First-principles data

## amorphous InGaZnO4 (cooled at 3 K/ps), In atom (bonded to 6 O at 2.06 to 2.24 Å), defect-free, quenched sample 1
r2SCAN results
remark: such values missed their lab check, which had only other elements; a learned potential made the glass
¹¹⁵In NMR quadrupolar coupling parameter C_Q: -191 MHz
EFG asymmetry parameter η: 0.56

## amorphous phase of In-Ga-Zn-O with 5:1:3 cation stoichiometry, In atom (bonded to 6 O at 2.13 to 2.38 Å), pristine, quenched model 1
r2SCAN results
remark: such values missed their lab check, which had only other elements; a learned potential made the glass
¹¹⁵In NMR quadrupolar coupling parameter C_Q: 189 MHz
EFG asymmetry parameter η: 0.32

## amorphous In2O3, In atom (neighbours O at 2.05, 2.14, 2.19, 2.20 and 2.54 Å; H at 1.86 Å; nearest metal In at 3.13 Å; 1.86 Å from the defect) at interstitial H (charge -1; as H on metal; nearest metals In at 1.9 Å, In at 1.9 Å, In at 2.7 Å, In at 2.7 Å and In at 3.4 Å)
LAK on r²SCAN geometries results
remark: such values missed their lab check, which had only other elements; a learned potential made the glass; usually not the lowest form at this charge; includes a lasting rearrangement of the glass; the sign means little, as η is near 1
¹¹⁵In NMR quadrupolar coupling parameter C_Q: 220 MHz
EFG asymmetry parameter η: 0.93

## amorphous In-Zn-O with In:Zn = 2:1, In atom (bonded to 6 O; 2.95 Å from the defect) at interstitial H (charge -1; as a hydroxyl; nearest metals In at 2.5 Å, Zn at 2.6 Å, In at 2.7 Å, In at 2.9 Å and In at 2.9 Å)
HSE06 on r²SCAN geometries results
remark: such values missed their lab check, which had only other elements; a learned potential made the glass; it may ionize in a larger cell; metals trap two of the electrons, and in HSE06 such forms are almost never as stable as charge +1; includes a lasting rearrangement of the glass; the sign means little, as η is near 1
¹¹⁵In NMR quadrupolar coupling parameter C_Q: 162 MHz

## amorphous In-Ga-Zn oxide (In:Ga:Zn = 2:1:3), In atom (bonded to 5 O at 2.05 to 2.22 Å), defect-free, quenched sample 2
r2SCAN results
remark: such values missed their lab check, which had only other elements; a learned potential made the glass
¹¹⁵In NMR quadrupolar coupling parameter C_Q: -310 MHz
EFG asymmetry parameter η: 0.79

## amorphous phase of In-Ga-Zn-O with 2:1:2 cation stoichiometry, In atom (bonded to 6 O at 2.07 to 2.44 Å), pristine, quenched model 1
LAK on r²SCAN geometries results
remark: such values missed their lab check, which had only other elements; a learned potential made the glass
¹¹⁵In NMR quadrupolar coupling parameter C_Q: -232 MHz

## amorphous phase of In-Ga-Zn-O with 2:1:1 cation stoichiometry, In atom (bonded to 4 O; to 6 O without the defect; 3.35 Å from the defect) at interstitial H (charge -1; as a hydroxyl; nearest metals Zn at 2.5 Å, Zn at 2.6 Å, In at 2.6 Å, In at 2.8 Å and Ga at 2.8 Å)
LAK on r²SCAN geometries results
remark: such values missed their lab check, which had only other elements; a learned potential made the glass; metals trap two of the electrons, and in HSE06 such forms are almost never as stable as charge +1; includes a lasting rearrangement of the glass
¹¹⁵In NMR quadrupolar coupling parameter C_Q: -141 MHz

## amorphous phase of In-Ga-Zn-O with 2:2:1 cation stoichiometry, In atom (bonded to 6 O; 2.64 Å from the defect) at interstitial H (charge -1; as H on metal; nearest metals Ga at 1.5 Å, Ga at 2.5 Å, In at 2.6 Å, In at 3.0 Å and In at 3.1 Å)
r2SCAN results
remark: such values missed their lab check, which had only other elements; a learned potential made the glass; usually not the lowest form at this charge; includes a lasting rearrangement of the glass; the sign means little, as η is near 1
¹¹⁵In NMR quadrupolar coupling parameter C_Q: -155 MHz
EFG asymmetry parameter η: 0.91